bare cubic TaN(100), distorted, F atom (bonded to C; one of 3 alike) of intact adsorbed CF3COOH, coverage 0.65 per nm² by r²SCAN ΔSCF on r²SCAN+rVV10 geometries (remark: its lab check passed, but had no case like this; the thin slab distorts; the surface is metastable, as it has a lower form; the slab is probably too thin, so it may be 0.4 eV off) -> core-level F 1s binding energy (from the Fermi level, calibrated to one measured line) 688.14 eV
dimerized Ge(100) (2×1) fully covered by OH/H pairs, one per dimer, with the OH groups in line along one side of the row, F atom (in F5W; bonded to W; accepting an H bond from O; one of 4 alike) of the adsorbed product of the step O-H* + WF6 → O-WF5* + HF, coverage 0.78 per nm² by HSE06 ΔSCF on r²SCAN+rVV10 geometries (remark: its lab check passed, but had no case like this; the product may have lower forms; less sure, as electrons probably drifted into a level that the hole pulls down) -> core-level F 1s binding energy (from the vacuum level of the adsorbate-free surface, calibrated to one measured line) 690.35 eV
bare CoSi2(111), ending in a Si-Co-Si trilayer, F atom (bonded to Mo, and to Si of the surface; one of 3 alike) of intact adsorbed MoF6, coverage 0.91 per nm² by RPBE ΔSCF on r²SCAN+rVV10 geometries (remark: its lab check passed, but had no case like this; partly dissociated, with a bond stretched by over 18%; at best metastable, as a reacted form is lower) -> core-level F 1s binding energy (from the Fermi level, calibrated to one measured line) 685.62 eV
F/AlN(0001) at θ = 0.75 F per surface Al, surface F atom (bonded to Al; 0.1 Å below the adsorbate-free surface's top heavy atom; one of 3 alike) beside reacted HBr (split into Br (on Al) and H (on F)), coverage 1.00 per nm² by PBEsol ΔSCF on r²SCAN+rVV10 geometries (remark: its lab check passed, but had no case like this; the slab has an unscreened polarization field; the slab's own field lowers the top's lines by roughly 0.55 eV against the substrate's; other products may be lower) -> core-level F 1s binding energy (from the vacuum level of the adsorbate-free surface, calibrated to one measured line) 690.43 eV